silver indium tin antimonide (Ag$_{2}$InSnSb$_{2}$) (space group #8) by r2SCAN-L (remark: doubtful) → energy of mixing ΔE$_{mix}$ (reference states: AgInSb and AgSnSb, both in space group Ima2) -1.769 meV/atom
silver indium tin antimonide (Ag$_{4}$In$_{3}$SnSb$_{4}$) (space group #6) by PBEsol → energy of mixing ΔE$_{mix}$ (reference states: AgInSb and AgSnSb, both in space group Ima2) -1.268 meV/atom